* Ag<sub>2</sub>Br<sub>6</sub>Te [R-3, rhombohedral]: r2SCAN+D4 net moment 0.00 μB per atom
* Tb₂Mg₂Ru [I4/mmm, tetragonal]: r²SCAN volume 23.8 Å³ per atom
* BaClSb [P2<sub>1</sub>/m, monoclinic], spin-paired calculation: HSEsol calculated band gap 0.00 eV
* LiNbO3-type MgO<sub>3</sub>Sn: r2SCANh energy of formation -2.31 eV per atom
* MoSi<sub>3</sub>U<sub>4</sub> [I4/mcm, tetragonal]: r²SCAN energy of formation -0.37 eV per atom
* Hf<sub>5</sub>Sn<sub>4</sub> [P6<sub>3</sub>/mcm, hexagonal]: r²SCAN energy of formation -0.44 eV per atom
* As<sub>2</sub>PtRb<sub>2</sub> [Cmcm, orthorhombic]: HSE06 calculated least direct gap 1.30 eV
* CCoNb [Pnma, orthorhombic]: r²SCAN bulk modulus 314 GPa
* CoO<sub>6</sub>OsSb [P4<sub>2</sub>nm, tetragonal]: r²SCAN largest atomic moment 2.58 μB, magnetisation 0.11 T
* BaGe<sub>2</sub>Ir<sub>2</sub> [I4/mmm, tetragonal]: PBE net moment 0.00 μB per atom
* Li<sub>2</sub>Se [P6<sub>3</sub>/mmc, hexagonal]: r2SCAN+D4 energy of formation -1.27 eV per atom [observed: Li2Se (CaF2 structure (C1), Fm-3m): formation enthalpy = -417 kJ/mol (298 K)]
* Cu<sub>2</sub>Sc<sub>7</sub>Te<sub>2</sub> [Imm2, orthorhombic]: r²SCAN net moment 0.16 μB per atom
* CoLi<sub>4</sub>O<sub>6</sub>Sn [C2, monoclinic]: r2SCAN+U energy of formation -1.89 eV per atom
* YbNiC2 [Amm2]: r²SCAN density 8.91 g/cm³, energy above competing phases -94 meV/atom, cohesive energy 5.84 eV/atom, states at Fermi level 1.19 per eV per atom
* F<sub>2</sub>O<sub>2</sub>TlV [P2<sub>1</sub>/m, monoclinic]: r2SCAN+rVV10 calculated band gap 1.85 eV
* CoNi<sub>2</sub>Se<sub>4</sub> [Fd-3m, cubic]: r²SCAN energy of formation -0.35 eV per atom